Computed values

Q: What does DFT-HSE06 give for KZn2AcF8 (space group I-4)?
A: The calculated least direct gap is 7.59 eV, the calculated band gap with spin-orbit coupling is 7.52 eV and the calculated least direct gap with spin-orbit coupling is 7.52 eV.

Task: estimate the DFT-HSE06 result for monoclinic Ba3ZnMo2O9 (space group No. 5).
Answer: calculated least direct gap 1.29 eV

Q: What does DFT-HSE06 give for monoclinic CuPuF5 (space group No. 15)?
A: The calculated least direct gap is 0.80 eV.

Q: What does DFT-HSE06 give for KBaVO4 (space group Pnma)?
A: The calculated least direct gap is 5.65 eV and the calculated band gap with spin-orbit coupling is 5.64 eV.